First-principles data

Q: What does PBE+D3(BJ) give for Bi on the Se site in As₂Li₂Mg₃Se (space group P4/mmm) (1/4 substitution) (remark: doubtful: it includes the strain energy of another functional's geometry)?
A: The substitution energy is 3.50 eV.

Q: What does MACE-MPA-0 (machine-learned potential) give for W on the vanadium site in C15 HfV₂ (1/16 substitution)?
A: The substitution energy is -0.41 eV.

Task: estimate the DFT (r2SCAN) result for As on the S site (site 5 of 5) in S₅SeZn₆ (space group P3m1) (1/20 substitution).
Answer: substitution energy 2.64 eV

Q: What does rev-vdW-DF2 give for S on the Te site in HfSe₃TeZr (space group P3m1) (1/4 substitution)?
A: The substitution energy is -1.33 eV.